Simulation summary

DFT-r2SCAN gives MgZn4Ga4 [No. 139] an electrons per atom (filled shells, Zn 3d) of 10, a band centre from the Fermi level (filled shells, Zn 3d) of -7.83 eV, an electrons per atom (filled shells, Ga 4s) of 1.4, a band centre from the Fermi level (filled shells, Ga 4s) of -6.04 eV, an electrons per atom (filled shells, Ga 4p) of 2.6 and a band centre from the Fermi level (filled shells, Ga 4p) of -4.11 eV.
r2SCAN+U predicts that Li2CoMn(PO4)2 [No. 11] has an electrons per atom (filled shells, O 2p) of 5.1 and a band centre from the valence band top (filled shells, O 2p) of -4.11 eV.
DFT-r2SCAN gives SrCa2Ir [Pnma] an electrons per atom (filled shells, Ir 5d) of 8.9 and a band centre from the Fermi level (filled shells, Ir 5d) of -1.86 eV.
DFT-r2SCAN predicts that Zr4Co2In4Sn [No. 10] has an electrons per atom (filled shells, Zr 4d) of 3.2, a band centre from the Fermi level (filled shells, Zr 4d) of -2.10 eV, an electrons per atom (filled shells, Co 3d) of 7.8, a band centre from the Fermi level (filled shells, Co 3d) of -2.20 eV, an electrons per atom (filled shells, In 5s) of 1.1 and a band centre from the Fermi level (filled shells, In 5s) of -6.05 eV.